Simulation summary

When Pd<sub>i</sub> migration in iridium oxide (IrO<sub>2</sub>) (space group P4<sub>2</sub>/mnm) is calculated with PBEsol on r2SCAN geometries (remark: not checked against measurements), the migration barrier (along [001]) is 0.13 eV, the migration barrier (in all three dimensions) is 2.01 eV and the solution energy at the highest saddle (against bulk Pd) is 5.50 eV.